According to r2SCAN+rVV10, atomic O adsorbed on clean Cu(111) (θ = 1.14 nm⁻²) has a minimum O-Cu distance between adsorbate O and surface Cu of 1.87 Å. According to r2SCAN+rVV10, methyl alcohol adsorbed on a bare (111)-oriented Cu₂O substrate (non-dissociative adsorption, θ = 0.81 nm⁻²) has a minimum O-Cu distance between adsorbate O and surface Cu of 1.92 Å, a shortest H-bond donated by the adsorbate (O–H···O, H···acceptor distance) of 1.89 Å, a maximum change in C–O bond length upon adsorption of 0.026 Å, a maximum change in O–H bond length upon adsorption of 0.025 Å and a maximum change in C–H bond length upon adsorption of -0.005 Å.